Calculated properties

When the Ru (112̄2) GB with S_i (site 1) + V_Ru (loose site) + V_Ru (tight site) is calculated with PET-MAD (a learned potential, grain ang: 18, relaxed ang: 12), the GB segregation energy E_seg per defect is -1.02 eV and the grain-boundary free volume is 1.14 angstrom.
When S for Si in plane 2 (site 1, with 4 Si as neighbours) at a contact of amorphous Ti0.50Si0.50 on Si, sample 14 is calculated with r2SCAN (VASP, relaxed, k points: 4), the ΔE_seg (bulk reference) is -2.08 eV, the n-SBH change is -0.09 eV and the excess volume introduced by the dopant is -7.38 Å^3.
We ran r2SCAN (our DFT code, on VASP's structure) on the arsenic dopant replacing silicon at film site 8, next to 6 Ti and 2 Si atoms, in sample 1 of an amorphous Ti₀.₆₂Si₀.₃₈ contact to silicon and found that its ΔE_seg (bulk reference) is -0.68 eV and its n-SBH change is -0.036 eV.
When Se substituting for Ge in plane 5 (site 3, 1 Ge and 3 Si neighbors) at the a-Ti₀.₅₀(Si,Ge)0.50/Si₀.₅Ge₀.₅ interface, sample 4 is calculated with HSE06 + SOC, the ΔE_seg (bulk reference) is -0.45 eV and the n-SBH change is -0.602 eV.
When the phosphorus dopant replacing silicon at film site 3, next to 3 Y and 3 Si atoms, in sample 4 of an amorphous Y₀.₃₃Si₀.₆₇ contact to silicon is calculated with r2SCAN (VASP, relaxed, k points: 4), the ΔE_seg (bulk reference) is -1.11 eV, the n-SBH change is 0.071 eV and the excess volume introduced by the dopant is 2.04 Å^3.
We ran r2SCAN (VASP, unrelaxed, k points: 4, spin orbit: False) on Sn substituting for Ge in plane 2 (site 4, 2 Ge and 2 Si neighbors) at the a-Ni₀.₅₀(Si,Ge)0.50/Si₀.₅Ge₀.₅ interface, sample 2 and found that its ΔE_seg (bulk reference) is -0.14 eV and its n-SBH change is -0.004 eV.
We ran r2SCAN (CP2K, on a learned potential's structure, mesh ang: 28, transmission mesh ang: 130) on the C-decorated Σ11(113) boundary in Rh (interstitial position 1) and found that its specific resistance is 0.424 fΩ m².
When Sn for Si in plane 4 (site 1, with 4 Si as neighbours) at a contact of amorphous Zr0.50Si0.50 on Si, sample 2 is calculated with HSE06 + SOC, the ΔE_seg (bulk reference) is 0.16 eV and the n-SBH change is -0.029 eV.
When the Rh Σ7(123) GB with interstitial S at site 1 is calculated with r2SCAN meta-GGA, the GB segregation energy E_seg per defect is -1.73 eV and the grain-boundary free volume is 0.615 angstrom.
When Si hopping along NH(for O)-Si⁴⁺-O at a Si(001)/SiO2 interface, model A (around 28: Si-O-Si 148° and 148°) is calculated with PET-MAD (a learned potential), the energy after the jump minus energy before is -0.730 eV and the activation barrier E_a for the diffusion jump is 0.62 eV.
We ran r2SCAN meta-GGA on a Σ13(320) CSL boundary in W whose spacious atomic site and crowded atomic site are both vacant and found that its GB segregation energy E_seg per defect is -3.28 eV, its grain boundary formation energy is 2.757 J m⁻² and its grain-boundary free volume is 0.277 angstrom.
We ran r2SCAN meta-GGA on a Σ9(114) GB in Cu (model 2) and found that its grain boundary formation energy is 0.773 J m⁻², its grain-boundary free volume is 0.273 angstrom and its specific resistance is 0.102 fΩ m².